DFT results

Q: What does DFT-PBEsol give for polar orthorhombic (Pca21) Hf0.5Zr0.5O2 with Y on 6.25% of the cation sites and compensating vacancies on 1.56% of the O sites ((111) film at +3% biaxial strain, one quasi-random Hf15Zr15Y2O63 cell, single domain, axis 1 the long one and 3 along the polarization as counted from fluorite) (remark: not checked against measurements)?
A: The elastic stiffness C44 is 67 GPa, the elastic stiffness C55 is 20 GPa and the elastic stiffness C66 is 68 GPa.

Q: What does DFT-PBEsol give for polar orthorhombic (Pca21) ZrO2 with uncompensated vacancies on 1.56% of the O sites (stress-free, Zr32O63 cell, single domain, axis 1 the long one and 3 along the polarization as counted from fluorite) (remark: not checked against measurements)?
A: The elastic stiffness C44 is 81 GPa, the elastic stiffness C55 is 85 GPa and the elastic stiffness C66 is 121 GPa.

Task: estimate the DFT (LDA) result for polar orthorhombic HfO2 (space group 29) with cation-site Er at 6.25% and compensating O vacancies on 1.56% of the O sublattice (single-domain (001) epitaxial film at 0% in-plane biaxial strain, single Hf30Er2O63 SQS, 1 ∥ long axis, 3 ∥ polarization defined relative to the fluorite phase) (remark: not checked against measurements).
Answer: elastic stiffness C44 90 GPa, elastic stiffness C55 90 GPa and elastic stiffness C66 128 GPa

Q: What does DFT (LDA) give for ZrO2, polar orthorhombic Pca21 structure, O sublattice 1.56% vacant with no charge compensation ((111) film, biaxial misfit strain -2%, Zr32O63 computational cell, one domain, axis 1 longest, P defined relative to fluorite and pointing along axis 3) (remark: not checked against measurements)?
A: The elastic stiffness C44 is 89 GPa, the elastic stiffness C55 is 103 GPa and the elastic stiffness C66 is 140 GPa.

Q: What does DFT-HSE06 give for polar o-HfO2 co-doped on the cation sublattice with In (3.12%) and Ta (3.12%) (σ = 0, Hf30InTaO64 SQS (one configuration), monodomain, direction 1 = longest axis, direction 3 = +P defined from the fluorite structure) (remark: not checked against measurements)?
A: The elastic stiffness C44 is 98 GPa, the elastic stiffness C55 is 89 GPa and the elastic stiffness C66 is 133 GPa.

Q: What does r2SCAN+rVV10 give for polar o-phase HfO2 with Ce replacing 12.5% of the cations plane by plane, in adjacent cation planes normal to its b axis (at zero stress, Hf28Ce4O64 supercell without domain walls, tensor axes: 1 long axis, 3 along P (P = 0 in fluorite)) (remark: not checked against measurements)?
A: The elastic stiffness C44 is 88 GPa, the elastic stiffness C55 is 89 GPa and the elastic stiffness C66 is 123 GPa.

Task: estimate the DFT-HSE06 result for gallium- and scandium-doped Pca2_1 Hf0.5Zr0.5O2 with the two dopants on 6.25% and 6.25% of the cation sites respectively and 3.12% of the O sites vacant for charge compensation (σ = 0, Hf14Zr14Ga2Sc2O62 SQS (one configuration), monodomain, direction 1 = longest axis, direction 3 = +P defined from the fluorite structure) (remark: not checked against measurements; the polar phase is strongly distorted; a more distorted form of the stress-free polar phase is lower).
Answer: elastic stiffness C44 74 GPa, elastic stiffness C55 55 GPa and elastic stiffness C66 92 GPa

Task: estimate the DFT (LDA) result for polar orthorhombic (Pca21) HfO2 with Te on 3.12% of the cation sites (stress-free, one quasi-random Hf31TeO64 cell, single domain, axis 1 the long one and 3 along the polarization as counted from fluorite) (remark: not checked against measurements).
Answer: elastic stiffness C44 96 GPa, elastic stiffness C55 102 GPa and elastic stiffness C66 140 GPa

Q: What does DFT-HSE06 give for polar orthorhombic HfO2 (space group 29) with a cation-site Zr fraction of 25% (σ = 0, Hf24Zr8O64 SQS (one configuration), monodomain, direction 1 = longest axis, direction 3 = +P defined from the fluorite structure) (remark: not checked against measurements)?
A: The elastic stiffness C44 is 98 GPa, the elastic stiffness C55 is 91 GPa and the elastic stiffness C66 is 133 GPa.

Q: What does r2SCAN+rVV10 give for polar orthorhombic (Pca21) ZrO2 with Mo on 12.5% of the cation sites and compensating vacancies on 6.25% of the cation sites (stress-free, one quasi-random Zr26Mo4O64 cell, single domain, axis 1 the long one and 3 along the polarization as counted from fluorite) (remark: not checked against measurements)?
A: The elastic stiffness C44 is 61 GPa, the elastic stiffness C55 is 40 GPa and the elastic stiffness C66 is 75 GPa.

Q: What does r2SCAN+rVV10 give for polar orthorhombic ZrO2 (space group 29) with cation-site La at 12.5% and compensating O vacancies on 3.12% of the O sublattice (single-domain (111) epitaxial film at 0% in-plane biaxial strain, single Zr28La4O62 SQS, 1 ∥ long axis, 3 ∥ polarization defined relative to the fluorite phase) (remark: not checked against measurements; the polar phase is strongly distorted)?
A: The elastic stiffness C44 is 67 GPa, the elastic stiffness C55 is 59 GPa and the elastic stiffness C66 is 76 GPa.

Task: estimate the DFT (LDA) result for polar orthorhombic ZrO2 (space group 29) with cation-site Sc at 6.25% and compensating O vacancies on 1.56% of the O sublattice (single-domain (111) epitaxial film at -2% in-plane biaxial strain, single Zr30Sc2O63 SQS, 1 ∥ long axis, 3 ∥ polarization defined relative to the fluorite phase) (remark: not checked against measurements).
Answer: elastic stiffness C44 82 GPa, elastic stiffness C55 92 GPa and elastic stiffness C66 126 GPa

Q: What does DFT-r2SCAN give for polar orthorhombic Hf0.5Zr0.5O2 (space group 29) with cation-site Y at 12.5% and compensating O vacancies on 3.12% of the O sublattice (single-domain (001) epitaxial film at -2% in-plane biaxial strain, single Hf14Zr14Y4O62 SQS, 1 ∥ long axis, 3 ∥ polarization defined relative to the fluorite phase) (remark: not checked against measurements)?
A: The elastic stiffness C44 is 75 GPa, the elastic stiffness C55 is 70 GPa and the elastic stiffness C66 is 108 GPa.

Q: What does DFT-PBEsol give for polar orthorhombic ZrO2 (space group 29) with cation-site Gd at 6.25% and compensating O vacancies on 1.56% of the O sublattice (single-domain (001) epitaxial film at +2% in-plane biaxial strain, single Zr30Gd2O63 SQS, 1 ∥ long axis, 3 ∥ polarization defined relative to the fluorite phase) (remark: not checked against measurements)?
A: The elastic stiffness C44 is 69 GPa, the elastic stiffness C55 is 59 GPa and the elastic stiffness C66 is 87 GPa.

Q: What does DFT-r2SCAN give for the polar o-phase of HfO2 (Pca2_1) with Si substituting 6.25% of the cations and 1.56% of the O sites left vacant without charge compensation (σ = 0, Hf30Si2O63 SQS (one configuration), monodomain, direction 1 = longest axis, direction 3 = +P defined from the fluorite structure) (remark: not checked against measurements)?
A: The elastic stiffness C44 is 89 GPa, the elastic stiffness C55 is 53 GPa and the elastic stiffness C66 is 106 GPa.

Q: What does DFT (LDA) give for polar orthorhombic (Pca21) ZrO2 with Al on 6.25% of the cation sites and compensating vacancies on 1.56% of the O sites ((001) film at -1% biaxial strain, one quasi-random Zr30Al2O63 cell, single domain, axis 1 the long one and 3 along the polarization as counted from fluorite) (remark: not checked against measurements)?
A: The elastic stiffness C44 is 70 GPa, the elastic stiffness C55 is 70 GPa and the elastic stiffness C66 is 111 GPa.

Q: What does DFT-PBEsol give for Pca2_1 Hf0.5Zr0.5O2:Nb with 12.5% Nb and 3.12% charge-compensating vacancies, both on the cation sublattice (σ = 0, Zr14Hf13Nb4O64 SQS (one configuration), monodomain, direction 1 = longest axis, direction 3 = +P defined from the fluorite structure) (remark: not checked against measurements)?
A: The elastic stiffness C44 is 74 GPa, the elastic stiffness C55 is 79 GPa and the elastic stiffness C66 is 116 GPa.

Q: What does DFT-HSE06 give for polar orthorhombic HfO2 (space group 29) with cation-site Ba at 3.12% and compensating O vacancies on 1.56% of the O sublattice (σ = 0, Hf31BaO63 SQS (one configuration), monodomain, direction 1 = longest axis, direction 3 = +P defined from the fluorite structure) (remark: not checked against measurements)?
A: The elastic stiffness C44 is 95 GPa, the elastic stiffness C55 is 83 GPa and the elastic stiffness C66 is 121 GPa.

Task: estimate the DFT-r2SCAN result for polar orthorhombic Hf0.5Zr0.5O2 (space group 29) with cation-site Mg at 3.12% and compensating O vacancies on 1.56% of the O sublattice (single-domain (111) epitaxial film at +3% in-plane biaxial strain, single Zr16Hf15MgO63 SQS, 1 ∥ long axis, 3 ∥ polarization defined relative to the fluorite phase) (remark: not checked against measurements).
Answer: elastic stiffness C44 67 GPa, elastic stiffness C55 26 GPa and elastic stiffness C66 78 GPa

Task: estimate the DFT-r2SCAN result for FE o-phase HfO2 (Pca2_1) containing clusters of adjacent substitutional La atoms (12.5% of cations) and compensating O vacancies (3.12% of O sites) (at zero stress, Hf28La4O62 supercell without domain walls, tensor axes: 1 long axis, 3 along P (P = 0 in fluorite)) (remark: not checked against measurements; the polar phase is strongly distorted).
Answer: elastic stiffness C44 64 GPa, elastic stiffness C55 63 GPa and elastic stiffness C66 96 GPa

Q: What does DFT-HSE06 give for polar o-ZrO2 co-doped on the cation sublattice with Ca (3.12%) and Nb (6.25%) (σ = 0, Zr29Nb2CaO64 SQS (one configuration), monodomain, direction 1 = longest axis, direction 3 = +P defined from the fluorite structure) (remark: not checked against measurements)?
A: The elastic stiffness C44 is 86 GPa, the elastic stiffness C55 is 78 GPa and the elastic stiffness C66 is 117 GPa.

Q: What does r2SCAN+rVV10 give for polar orthorhombic HfO2 (space group 29) with a cation-site Si fraction of 6.25% (single-domain (001) epitaxial film at -1% in-plane biaxial strain, single Hf30Si2O64 SQS, 1 ∥ long axis, 3 ∥ polarization defined relative to the fluorite phase) (remark: not checked against measurements)?
A: The elastic stiffness C44 is 89 GPa, the elastic stiffness C55 is 67 GPa and the elastic stiffness C66 is 115 GPa.

Q: What does DFT-r2SCAN give for polar orthorhombic (Pca21) ZrO2 with Ce on 6.25% of the cation sites ((111) film at +2% biaxial strain, one quasi-random Zr30Ce2O64 cell, single domain, axis 1 the long one and 3 along the polarization as counted from fluorite) (remark: not checked against measurements)?
A: The elastic stiffness C44 is 75 GPa, the elastic stiffness C55 is 53 GPa and the elastic stiffness C66 is 92 GPa.

Task: estimate the DFT (LDA) result for polar orthorhombic (Pca21) HfO2 with La on 6.25% of the cation sites and Ta on 6.25% of the cation sites ((001) film at +2% biaxial strain, one quasi-random Hf28La2Ta2O64 cell, single domain, axis 1 the long one and 3 along the polarization as counted from fluorite) (remark: not checked against measurements).
Answer: elastic stiffness C44 87 GPa, elastic stiffness C55 76 GPa and elastic stiffness C66 110 GPa

Q: What does DFT-PBEsol give for polar orthorhombic Hf0.5Zr0.5O2 (space group 29) with a cation-site Ce fraction of 6.25% (single-domain (111) epitaxial film at -1% in-plane biaxial strain, single Hf15Zr15Ce2O64 SQS, 1 ∥ long axis, 3 ∥ polarization defined relative to the fluorite phase) (remark: not checked against measurements)?
A: The elastic stiffness C44 is 84 GPa, the elastic stiffness C55 is 87 GPa and the elastic stiffness C66 is 124 GPa.

Task: estimate the DFT-PBEsol result for polar orthorhombic HfO2 (space group 29) with cation-site Al at 12.5% and compensating O vacancies on 3.12% of the O sublattice (single-domain (001) epitaxial film at +2% in-plane biaxial strain, single Hf28Al4O62 SQS, 1 ∥ long axis, 3 ∥ polarization defined relative to the fluorite phase) (remark: not checked against measurements; a more distorted form of the stress-free polar phase is lower).
Answer: elastic stiffness C44 75 GPa, elastic stiffness C55 17 GPa and elastic stiffness C66 65 GPa

Task: estimate the DFT-r2SCAN result for polar orthorhombic ZrO2 (space group 29) with cation-site Sr at 3.12% and compensating O vacancies on 1.56% of the O sublattice (single-domain (001) epitaxial film at -2% in-plane biaxial strain, single Zr31SrO63 SQS, 1 ∥ long axis, 3 ∥ polarization defined relative to the fluorite phase) (remark: not checked against measurements).
Answer: elastic stiffness C44 87 GPa, elastic stiffness C55 88 GPa and elastic stiffness C66 126 GPa

Q: What does r2SCAN+rVV10 give for polar orthorhombic HfO2 (space group 29) with a cation-site Ce fraction of 6.25% (single-domain (001) epitaxial film at 0% in-plane biaxial strain, single Hf30Ce2O64 SQS, 1 ∥ long axis, 3 ∥ polarization defined relative to the fluorite phase) (remark: not checked against measurements)?
A: The elastic stiffness C44 is 95 GPa, the elastic stiffness C55 is 93 GPa and the elastic stiffness C66 is 133 GPa.

Q: What does r2SCAN+rVV10 give for polar orthorhombic Hf0.5Zr0.5O2 (space group 29) with a cation-site Ti fraction of 6.25% (single-domain (111) epitaxial film at -1% in-plane biaxial strain, single Hf15Zr15Ti2O64 SQS, 1 ∥ long axis, 3 ∥ polarization defined relative to the fluorite phase) (remark: not checked against measurements)?
A: The elastic stiffness C44 is 92 GPa, the elastic stiffness C55 is 96 GPa and the elastic stiffness C66 is 137 GPa.

Q: What does DFT-r2SCAN give for polar orthorhombic (Pca21) HfO2 with Y on 6.25% of the cation sites, Gd on 6.25% of the cation sites and compensating vacancies on 3.12% of the O sites (stress-free, one quasi-random Hf28Y2Gd2O62 cell, single domain, axis 1 the long one and 3 along the polarization as counted from fluorite) (remark: not checked against measurements)?
A: The elastic stiffness C44 is 79 GPa, the elastic stiffness C55 is 65 GPa and the elastic stiffness C66 is 104 GPa.

Q: What does DFT (LDA) give for polar orthorhombic (Pca21) HfO2 with Ca on 3.12% of the cation sites and compensating vacancies on 1.56% of the O sites ((111) film at +1% biaxial strain, one quasi-random Hf31CaO63 cell, single domain, axis 1 the long one and 3 along the polarization as counted from fluorite) (remark: not checked against measurements)?
A: The elastic stiffness C44 is 88 GPa, the elastic stiffness C55 is 86 GPa and the elastic stiffness C66 is 123 GPa.

Q: What does DFT (LDA) give for polar orthorhombic ZrO2 (space group 29) with cation-site Mg at 3.12% and compensating O vacancies on 1.56% of the O sublattice (single-domain (111) epitaxial film at -3% in-plane biaxial strain, single Zr31MgO63 SQS, 1 ∥ long axis, 3 ∥ polarization defined relative to the fluorite phase) (remark: not checked against measurements)?
A: The elastic stiffness C44 is 82 GPa, the elastic stiffness C55 is 91 GPa and the elastic stiffness C66 is 124 GPa.